DFT results

- zinc blende LiI in F-43m, no. 216: r2SCAN meta-GGA density 3.38 g cm⁻³, formation energy with respect to competing phases -950 meV atom⁻¹, cohesive energy (E_coh) 2.81 eV atom⁻¹; vs lab value: LiI (Fm-3m): cohesive energy 128.5 kcal/mol; LiI (cubic, Fm-3m): density 4.08 g/cm³
- beta-brass (CuZn): r2SCAN meta-GGA density 8.61 g cm⁻³, cohesive energy (E_coh) 2.79 eV atom⁻¹, electronic density of states at the Fermi level N(E_F) 0.232 per eV per atom; vs lab value: density 8.32 g/cm³ (zhanghengite, calculated from X-ray cell)
- Li4Ga3AlGe4 in I-42m, no. 121: r2SCAN meta-GGA density 4.35 g cm⁻³, formation energy with respect to competing phases 1 meV atom⁻¹, cohesive energy (E_coh) 3.16 eV atom⁻¹
- Ta5Ge in P21, no. 4: r2SCAN meta-GGA density 15.42 g cm⁻³, formation energy with respect to competing phases 59 meV atom⁻¹, cohesive energy (E_coh) 7.44 eV atom⁻¹, electronic density of states at the Fermi level N(E_F) 0.68 per eV per atom
- ZrTi2Fe2Rh3Sn3 in P3m1, no. 156: r2SCAN meta-GGA density 8.72 g cm⁻³, formation energy with respect to competing phases 23 meV atom⁻¹, cohesive energy (E_coh) 5.18 eV atom⁻¹, electronic density of states at the Fermi level N(E_F) 0.52 per eV per atom
- CdMnO3 in Pnma, no. 62: r2SCAN+U density 6.94 g cm⁻³, formation energy with respect to competing phases 83 meV atom⁻¹
- Ca3Ag4Si3 in Pmc21, no. 26: r2SCAN meta-GGA density 4.90 g cm⁻³, formation energy with respect to competing phases 25 meV atom⁻¹, cohesive energy (E_coh) 3.55 eV atom⁻¹, electronic density of states at the Fermi level N(E_F) 0.25 per eV per atom
- FePd2Ge3 in Pnma, no. 62: r2SCAN meta-GGA density 8.80 g cm⁻³, cohesive energy (E_coh) 4.33 eV atom⁻¹, electronic density of states at the Fermi level N(E_F) 0.268 per eV per atom
- LuCuGe in P63mc, no spin: r2SCAN+rVV10 density 9.89 g cm⁻³, cohesive energy (E_coh) 4.99 eV atom⁻¹, electronic density of states at the Fermi level N(E_F) 0.116 per eV per atom
- Zn3Mo2N4 in R-3m, no. 166: r2SCAN meta-GGA density 7.91 g cm⁻³, formation energy with respect to competing phases 46 meV atom⁻¹, cohesive energy (E_coh) 4.21 eV atom⁻¹, electronic density of states at the Fermi level N(E_F) 0.00 per eV per atom
- CrAgGe2 in Pbcm, no. 57: r2SCAN meta-GGA density 7.15 g cm⁻³, formation energy with respect to competing phases 180 meV atom⁻¹, cohesive energy (E_coh) 3.35 eV atom⁻¹, electronic density of states at the Fermi level N(E_F) 0.32 per eV per atom
- Sc3AlO in Pm-3m, no. 221: r2SCAN meta-GGA density 3.54 g cm⁻³, formation energy with respect to competing phases -39 meV atom⁻¹, cohesive energy (E_coh) 5.27 eV atom⁻¹, electronic density of states at the Fermi level N(E_F) 0.64 per eV per atom
- OsVO4 in I41md, no. 109: r2SCAN+U density 8.16 g cm⁻³, formation energy with respect to competing phases -20 meV atom⁻¹
- Bi in R-3m: r2SCAN+rVV10 density 9.51 g cm⁻³, formation energy with respect to competing phases 24 meV atom⁻¹, cohesive energy (E_coh) 2.52 eV atom⁻¹, electronic density of states at the Fermi level N(E_F) 0.13 per eV per atom; vs lab value: Bi (phase not stated): density 9.8 g/cm³ (solid phase); Bi (trigonal, R-3m): cohesive energy 2.17 eV per atom
- Tl5Si2 in P2/m, no spin: r2SCAN meta-GGA density 9.30 g cm⁻³, cohesive energy (E_coh) 2.72 eV atom⁻¹, electronic density of states at the Fermi level N(E_F) 0.379 per eV per atom
- ScWAs3 in Pmn21, no. 31: r2SCAN+rVV10 density 8.29 g cm⁻³, formation energy with respect to competing phases 126 meV atom⁻¹, cohesive energy (E_coh) 4.93 eV atom⁻¹, electronic density of states at the Fermi level N(E_F) 0.20 per eV per atom
- ZrIn in P4/mmm, no. 123: r2SCAN meta-GGA density 7.80 g cm⁻³, cohesive energy (E_coh) 4.48 eV atom⁻¹, electronic density of states at the Fermi level N(E_F) 0.577 per eV per atom
- orthorhombic SiS2 in Ibam, no. 72: r2SCAN meta-GGA density 1.92 g cm⁻³, formation energy with respect to competing phases -440 meV atom⁻¹, cohesive energy (E_coh) 4.28 eV atom⁻¹; vs lab value: density 2020 kg/m³ (298 K), cohesive energy 4.21 eV per atom (heats of formation)
- AlSn2Bi in P3m1, no. 156: r2SCAN+rVV10 density 5.86 g cm⁻³, formation energy with respect to competing phases 55 meV atom⁻¹, cohesive energy (E_coh) 3.25 eV atom⁻¹, electronic density of states at the Fermi level N(E_F) 0.01 per eV per atom
- Hf3Zn11 in Immm, no. 71: r2SCAN meta-GGA density 9.61 g cm⁻³, formation energy with respect to competing phases 14 meV atom⁻¹, cohesive energy (E_coh) 2.73 eV atom⁻¹, electronic density of states at the Fermi level N(E_F) 0.41 per eV per atom
- MoSi3 in P-1, no. 2: r2SCAN meta-GGA density 4.97 g cm⁻³, formation energy with respect to competing phases 134 meV atom⁻¹, cohesive energy (E_coh) 5.13 eV atom⁻¹, electronic density of states at the Fermi level N(E_F) 0.13 per eV per atom
- Bi2PoTe2 in R-3m, no. 166: r2SCAN+rVV10 density 8.23 g cm⁻³, formation energy with respect to competing phases 1 meV atom⁻¹, cohesive energy (E_coh) 2.75 eV atom⁻¹
- Cu2Co3O4 in Pca21, no. 29: r2SCAN+U density 5.67 g cm⁻³, formation energy with respect to competing phases 52 meV atom⁻¹
- B20 RhSi: r2SCAN meta-GGA density 8.48 g cm⁻³, formation energy with respect to competing phases 39 meV atom⁻¹, cohesive energy (E_coh) 5.86 eV atom⁻¹, electronic density of states at the Fermi level N(E_F) 0.12 per eV per atom; vs lab value: density 8.3 g/cm³ (B20)
- Ga2ZrO3 in P21/c, no. 14: r2SCAN meta-GGA density 5.65 g cm⁻³, formation energy with respect to competing phases 38 meV atom⁻¹, cohesive energy (E_coh) 5.74 eV atom⁻¹, electronic density of states at the Fermi level N(E_F) 0.05 per eV per atom
- Cu2IrO4 in P-1: r2SCAN meta-GGA density 8.80 g cm⁻³, formation energy with respect to competing phases 83 meV atom⁻¹, cohesive energy (E_coh) 4.52 eV atom⁻¹, electronic density of states at the Fermi level N(E_F) 0.23 per eV per atom
- SnSe7 in C2, no. 5: r2SCAN+rVV10 density 4.55 g cm⁻³, formation energy with respect to competing phases 119 meV atom⁻¹, cohesive energy (E_coh) 2.85 eV atom⁻¹
- YNi2Sn in Fm-3m, no. 225: r2SCAN meta-GGA density 8.06 g cm⁻³, formation energy with respect to competing phases 92 meV atom⁻¹, electronic density of states at the Fermi level N(E_F) 0.70 per eV per atom
- Au2RuMoO6 in P-1, no. 2: r2SCAN+U density 8.85 g cm⁻³, formation energy with respect to competing phases 112 meV atom⁻¹, electronic density of states at the Fermi level N(E_F) 0.18 per eV per atom
- Cu5Si3 in P-3, no. 147: r2SCAN meta-GGA density 6.17 g cm⁻³, formation energy with respect to competing phases 38 meV atom⁻¹, cohesive energy (E_coh) 4.21 eV atom⁻¹, electronic density of states at the Fermi level N(E_F) 0.17 per eV per atom
- PNO5 in Pmna, no. 53: r2SCAN+rVV10 density 2.24 g cm⁻³, formation energy with respect to competing phases 79 meV atom⁻¹, cohesive energy (E_coh) 4.33 eV atom⁻¹
- MgTi3Se6 in P-31m: r2SCAN+rVV10 density 4.98 g cm⁻³, cohesive energy (E_coh) 4.64 eV atom⁻¹, electronic density of states at the Fermi level N(E_F) 0.463 per eV per atom